DFT results

Calculations on MoSi<sub>2</sub> thermal ALD with alternating MoCl<sub>4</sub> and SiH<sub>4</sub> pulses, MoCl<sub>4</sub> first, on Si-terminated tetragonal MoSi<sub>2</sub>(112) (doses: 10 Pa for 2 s then 100 Pa for 10 s, with 5 s purges) with a mean-field microkinetic model on rev-vdW-DF2 (worse than guessing on published processes) (remark: this model missed its lab check; some by-products' volatility is assumed; saturation is unsure, as dense layers rebuild the surface; self-limited growth, off the film's composition; the amount may depend on the film's assumed reach) yield a net areal density of Mo atoms added per cycle at 300 °C of 2.0 atoms/nm² and a net areal density of Si atoms added per cycle at 300 °C of 1.2 atoms/nm².
With r²SCAN, we obtain for a Ga atom (bonded to 4 O at 1.79 to 1.87 Å) in low-density a-InGaZnO<sub>4</sub> (ρ = 4.75 g/cm³) (non-defective cell, melt-quench realization 4) (remark: such values missed their lab check; a learned potential made the glass; the sign means little, as η is near 1) a ⁷¹Ga quadrupole coupling C_Q (eQV_zz/h) of -16.8 MHz and an electric field gradient asymmetry parameter of 0.90.
With HSE06+rVV10 on r²SCAN+rVV10 geometries, we obtain for one Re atom on free-standing pristine monolayer 1H-MoTe2 (remark: the same calculation in r2SCAN+rVV10 missed its lab check; a second code binds it more weakly) a binding energy at the most stable site, relative to the free atom (positive = bound) of 5.43 eV and a transition-state energy for penetration relative to the free atom of -1.22 eV.
With rev-vdW-DF2, we obtain for S substituting for Hf in free-standing monolayer 1T-HfS<sub>2</sub> a favored charge state with the Fermi energy at the gap centre of 0.00 e.
With r²SCAN, we obtain for an O atom (bonded to 4 In; 2.76 Å from the defect) at an O vacancy (charge 0; the missing O was bonded to 3 In and 1 Zn; nearest metals In at 1.9 Å, In at 2.0 Å, In at 2.4 Å, Zn at 2.7 Å and Ga at 3.6 Å) in amorphous In-Ga-Zn oxide (In:Ga:Zn = 4:1:1) (remark: not checked against measurements; a learned potential made the glass; it may ionize in a larger cell; with the core hole its sign may differ) an initial-state O 1s core-level binding energy shift relative to the O average in the defect-free film of 0.23 eV and an initial-state oxygen 1s core-electron binding energy minus that of the same atom without the defect of 0.31 eV.
With PBEsol ΔSCF on r²SCAN+rVV10 geometries, we obtain for an S atom (in SH; bonded to H, and to Si of the surface; donating an H bond to N) of reacted H2S (split into SH (on Si) and H (on N)) on bare β-Si3N4(0001) (coverage 0.67 per nm²) (remark: its lab check passed, but had no case like this; the surface is metastable, as it has a lower form; other products may be lower) a S 2p3/2 binding energy (referenced to the vacuum level of the adsorbate-free surface, calibrated to one measured line) of 167.41 eV.
With PBEsol ΔSCF on r²SCAN+rVV10 geometries, we obtain for a surface Hf atom (bonded to 6 O, and to N of the adsorbate; 1.8 Å below the adsorbate-free surface's top heavy atom; one of 2 alike) beside the adsorbed product of the step O-H* + Hf(NEtMe)4 → O-Hf(NEtMe)3* + HNEtMe on surface-hydroxylated m-HfO<sub>2</sub>(-111) (2.3 OH_t and 2.3 OH_br per nm²) (areal coverage of 0.76 per square nanometer) (remark: its lab check passed, but had no case like this; its calibration, in a metal, may not carry over; the product may have lower forms; less sure for a transition metal in a compound) a Hf 4f7/2 binding energy (referenced to the vacuum level of the adsorbate-free surface, calibrated to one measured line) of 20.91 eV.
With HSE06 (partly with r²SCAN force constants) + T-matrix and Boltzmann transport, we obtain for a substitutional gold dopant (Au<sub>C</sub>) in diamond (carbon) (charge state -1, 2 unpaired electrons, free-carrier scattering neglected, defect concentration 1 × 10²⁰ cm⁻³) (remark: the same calculation in r2SCAN missed its lab check on dopants that give free carriers; leaves out scattering by the defect's spin or reorientation; rough, as its spin state depends on the k-points) an average phonon-defect scattering rate at 4 THz due to force-constant changes only of 11 ns⁻¹, an average phonon-defect scattering rate at 6 THz due to force-constant changes only of 170 ns⁻¹, an average phonon-defect scattering rate at 8 THz due to force-constant changes only of 670 ns⁻¹, an average phonon-defect scattering rate at 12 THz due to force-constant changes only of 130 ns⁻¹, an average phonon-defect scattering rate at 16 THz due to force-constant changes only of 180 ns⁻¹ and an average phonon-defect scattering rate at 24 THz due to force-constant changes only of 120 ns⁻¹.
Calculations on the gas-phase dissociation PbOF2 → PbOF + F with r²SCAN-D4//ωB97X-D3(BJ) (remark: not checked against measurements) yield a D_0 of 2.30 eV.
With rev-vdW-DF2, we obtain for the reaction Ni(iPr-amd)2* → Ni(CH3CH(CH2)NC(CH3)NCH(CH3)CH3)(iPr-amd)* + H* on Al/Ni-terminated NiAl(110) precovered with 0.6 iPr-amd per nm² (1.64 nm² cell, iPr-amd: N,N'-diisopropylacetamidinate) a C-H separation at the saddle point for the dissociating bond of 1.55 angstrom, an absolute value of the transition-state imaginary frequency, frozen slab of 1008 cm-1 and a transition-state net Bader charge of the adsorbate of -1.52 e.
With LAK + defect scattering theory, we obtain for interstitial tungsten (W<sub>i</sub>) in WAl<sub>5</sub> [#182] (remark: not checked against measurements; only the initial slope, as a whole at.% may add far less; a host atom left its site as it relaxed; may depend on the cell's size) an average residual resistivity per at.% over crystal directions, dilute limit of 66.3 μΩ cm per at.%.
Calculations on the gas-phase dissociative ionization e⁻ + GeH(OMe) → Ge(OMe)⁺ + H + 2 e⁻ with ωB97M-V//ωB97X-D3(BJ) (remark: not checked against measurements) yield a thermodynamic threshold (T = 0 K) of 9.32 eV.
With transition-state theory on HSE06-D3(BJ)//r²SCAN+rVV10, we obtain for the reaction AsH3(g) + H* → AsH2* + H2(g) (exchange with a surface group; the two bonds swap partners) at a surface Ge atom on Ge(111)-H surface (surface cell area 1.25 nm²) (remark: not checked against measurements) a decadic logarithm of the rate per available site in 1/s, from the gas phase over the barrier, at 1 Torr and 300 °C of -10.8, a decadic logarithm of the rate per available site in 1/s, from the gas phase over the barrier, at 1 Torr and 400 °C of -8.7, a decadic logarithm of the rate per available site in 1/s, from the gas phase over the barrier, at 1 Torr and 500 °C of -7.1, a log10(k/s⁻¹) from the adsorbed state at 300 °C of -3.3, a log10(k/s⁻¹) from the adsorbed state at 400 °C of -1.0 and a log10(k/s⁻¹) from the adsorbed state at 500 °C of 0.7.
With TASK on r²SCAN geometries, we obtain for tin-doped Si<sub>3</sub>Ge (P-4m2) containing 1.9×10²⁰ cm⁻³ of substitutional Sn_Ge (1.56% of that sublattice) (atomically ordered alloy, neutral dopants on a regular lattice, r2SCAN cell of the dopant-free crystal, SOC off) (remark: not checked against measurements) an energy of the conduction valley at 0.33 of the way from Γ to Z relative to the band edge (undoped host) of 0.254 eV and a change on doping in the energy of the conduction valley at 0.33 of the way from Γ to Z relative to the band edge of 0.002 eV.
Calculations on cyclo[CH<sub>2</sub>CH<sub>2</sub>CH<sub>2</sub>CH<sub>2</sub>CH]* → cyclo[CH<sub>2</sub>CH<sub>2</sub>CH<sub>2</sub>CHCH]* + H* on Al/Rh-terminated RhAl(110) with optB88-vdW//rev-vdW-DF2 (remark: not checked against measurements) yield an energy change of the surface reaction, each species adsorbed on its own of -0.54 eV.
Calculations on the gas-phase reaction SiHF3 → SiF2 + HF with CCSD(T)//PBE0-D3(BJ) (remark: not checked against measurements) yield a reaction enthalpy at 298 K of 292.6 kJ/mol.
With transition-state theory on optB88-vdW//r²SCAN+rVV10, we obtain for the reaction HfCp(NMe2)3 → Hf(C5H5)(NMe2)2* + NMe2* (HfCp(NMe2)3 = (cyclopentadienyl)tris(dimethylamido)hafnium) at a full inhibitor layer of methanethiol (bound by MeSH → CH3S* + ½ H2; 6.3 per nm²), less one molecule per cell, on clean (0001) facet of Ru (1.57 nm² supercell, gas pressure 10 Pa) (remark: not checked against measurements; the inhibitors move aside, over an unknown barrier; with estimated vibrations) a log10 of the surface reaction rate constant relative to the adsorbed state, k in s⁻¹, T = 250 °C of -13.5.
Calculations on Si-terminated C49-TiSi<sub>2</sub>(021) (lattice parameters a < c < b) covered with atomic bromine (1.36 nm² surface supercell) with r²SCAN+rVV10//rev-vdW-DF2 (remark: not checked against measurements; at best metastable in rev-vdW-DF2; may be far too high, as forms that rebuild the surface were set aside) yield an average formation energy per adsorbate at a coverage of 11.1 nm⁻², relative to gas-phase Br<sub>2</sub> of -1.43 eV.
With PBEsol on r²SCAN geometries, we obtain for vacancy-mediated cobalt diffusion in TiN (titanium nitride) [#225] (replacing nitrogen, with a nitrogen-site vacancy as its partner) (remark: the same calculation in r2SCAN missed its lab check) an activation energy of diffusion at a fixed vacancy concentration of 2.51 eV.
With DD-PBE0, we obtain for In-Ga-Zn-O in the amorphous phase, cation composition In:Ga:Zn = 2:2:1 (remark: a learned potential made the glass; larger cells give narrower gaps) a calculated E<sub>g</sub> including tail states of 3.48 eV.
With transition-state theory with Eckart tunneling on ωB97M-V//ωB97X-D3(BJ), we obtain for the gas-phase reaction HCl + cyclo[OSiH2OSiH2] → HOSiH2OSiH2Cl (second reactant: a molecular model of a siloxane ring of two Si; surface modeled: silica) (remark: not checked against measurements; part of the path wasn't followed, so the barrier may be higher) a log₁₀ of the rate coefficient in cm³ molecule⁻¹ s⁻¹ at 100 °C in the high-pressure limit of -18.2, a log₁₀ of the rate coefficient in cm³ molecule⁻¹ s⁻¹ at 200 °C in the high-pressure limit of -17.0, a log₁₀ of the rate coefficient in cm³ molecule⁻¹ s⁻¹ at 300 °C in the high-pressure limit of -16.2 and a log₁₀ of the rate coefficient in cm³ molecule⁻¹ s⁻¹ at 400 °C in the high-pressure limit of -15.6.
Calculations on Ba-substituted polar orthorhombic ZrO<sub>2</sub> with Ba on 3.12% of cation sites and 1.56% of the O sites vacant to compensate it (biaxially strained (-2%) (001) film, single Zr<sub>31</sub>BaO<sub>63</sub> SQS, coherent polarization reversal, O-crossing path through Pbcm (cation planes traversed)) with LDA (remark: not checked against measurements) yield a transition-state energy for polarization switching, relative to the initial polar state of 112.5 meV per formula unit, an energy difference between the reversed and initial states at fixed dopant positions of -0.1 meV per formula unit and a spontaneous polarization P<sub>s</sub> (half the switched charge along c) of 62.4 μC/cm2.
Calculations on shear displacement of 1/2[1-11] across the (110) slip plane in GaRu [#221] with PBEsol on r²SCAN geometries (remark: not checked against measurements) yield an unstable stacking fault energy γ<sub>usf</sub> with relaxation only normal to the slip plane of 832 mJ/m² and a generalised stacking fault energy at complete slip, with relaxation restricted to the normal direction of 636 mJ/m².
With r²SCAN, we obtain for a free-standing (100) slab, 0.5 nm thick, of CuAl<sub>2</sub> (copper dialuminide) [#140] (5 atomic planes thick, aluminum outermost on each side, initially 1.09 Å from the aluminum plane beneath) (remark: this method missed its lab check on elements' work functions) a WF of 4.69 eV.